compound & symmetry & system & theory & m_e* [mₑ] \\
\hline
Al2GaBAs4 & P-42m & +2.4% biaxial strain in the (001) plane & LDA & 0.22 \\
LaZrNO2 & Pmma, No. 51 & at 2.5 GPa & GGA-PBEsol & 0.49 \\
ordered Ge0.25Si0.75O2 & P2/m, No. 10 & - & GGA-PBEsol & 0.46 \\
In3GaSe3S & P3m1, No. 156 & +0.75% biaxial strain in the (0001) plane & PBE+D3(BJ) & 0.08 \\